First-principles data

With DFT-r2SCAN, we obtain for the strontium palladium phosphide Sr2Pd6P3 (P-62m, no. 189) a volume per atom of 18.2 Å³ per atom.
Calculations on C10H10K2O8S2 (P21/c, no. 14) with r2SCAN+rVV10 yield a ΔH_f of -0.73 eV/atom.
Calculations on La8CoIn3 intermetallic (P63mc, no. 186) with DFT-r2SCAN yield a La 5d contribution to N(E_F) in states per eV per La atom of 0.31, a La 4f contribution to N(E_F) in states per eV per La atom of 0.047, a Co 3d contribution to N(E_F) in states per eV per Co atom of 0.24, an In 5s contribution to N(E_F) in states per eV per In atom of 0.011 and an In 5p contribution to N(E_F) in states per eV per In atom of 0.20.
With DFT-r2SCAN, we obtain for CuSSe (Pmn21, no. 31) an unscreened plasma energy of the conduction electrons of 4.74 eV, an unscreened plasma energy (minimum over polarisation directions) of 4.03 eV, a position of the lowest plasmon resonance of 19.61 eV, a solar absorptance α_s (opaque) of 52 %, a visible light transmission (VLT) through a 10 nm film of 67 % and a hyperbolic spectral bandwidth Δ(ħω) of 0.00 eV.
With r2SCAN+rVV10, we obtain for Hg2In2ClF (Pmc21) an imaginary dielectric function ε_2 (interband only) at 3 eV of 13 and an imaginary dielectric function ε_2 (interband only) at 5 eV of 4.5.
With r2SCAN+rVV10 shifted to the HSE06 gap, we obtain for the potassium cerium actinium telluride K2CeAcTe4 (P2/m, no. 10) a calculated absorption onset relative to the band gap of 0.96 eV, a threshold energy for direct absorption of 10 per micrometer of 3.88 eV, a direct-transition absorption coefficient α(589 nm) of 0.00 per μm and an ideal solar cell efficiency η (thickness L = 0.5 μm, direct absorption) of 3.6 %.
With DFT-r2SCAN, we obtain for the gold silicide Au4Si (I-42m, no. 121) a density of states at the Fermi level with spin-orbit coupling of 0.10 per eV per atom.
Calculations on CaNi2Cu (R-3m) with DFT-r2SCAN yield an imaginary dielectric function ε_2 (interband only) at 3 eV of 11 and an imaginary dielectric function ε_2 (interband only) at 5 eV of 5.7.
With r2SCAN+rVV10, we obtain for the cesium calcium yttrium chloride CsCaYCl6 (P312, no. 149) a density of states effective mass for electrons of 7.7 mₑ, an effective density of states at the conduction band edge at 300 K of 5.4e+20 cm⁻³, a gap to the next-higher conduction band of 0.00 eV, a hole effective mass m_p* of 8.4 mₑ, a hole DOS mass m_dh of 14 mₑ and an effective DOS N_v (T = 300 K) of 1.4e+21 cm⁻³.
Calculations on CoGeLi2S4 (Pc, no. 7) with DFT-r2SCAN yield a largest sphere-integrated spin magnetic moment of 2.35 μ_B and a stabilization energy of the best altermagnetic state over the best competing magnetic state of -1.4 meV per magnetic atom.
Calculations on C10H20O4 (P-1) with r2SCAN+rVV10 yield a density of states effective mass for electrons of 2.1 mₑ, an effective density of states at the conduction band edge at 300 K of 7.9e+19 cm⁻³, a gap to the next-higher conduction band of 0.41 eV, a hole effective mass m_p* of 27 mₑ, a hole DOS mass m_dh of 16 mₑ and an effective DOS N_v (T = 300 K) of 1.5e+21 cm⁻³.
With DFT-r2SCAN, we obtain for the scandium chromium aluminum carbide Sc2Cr4Al3C3 (C2/c, no. 15) a Sc 3d contribution to N(E_F) in states per eV per Sc atom of 0.26, a Cr 3d contribution to N(E_F) in states per eV per Cr atom of 0.56, an Al 3p contribution to N(E_F) in states per eV per Al atom of 0.13 and a C 2p contribution to N(E_F) in states per eV per C atom of 0.10.